H-covered 4H-SiC(11-20), neutral S atom on C's site, 1.07 nm² cell by r2SCAN+rVV10 → Hirshfeld charge of the S atom (in the second atomic layer) 0.06 e, Hirshfeld charge of the S atom (in the third atomic layer) 0.07 e, Hirshfeld charge of the S atom (in the fifth atomic layer) 0.07 e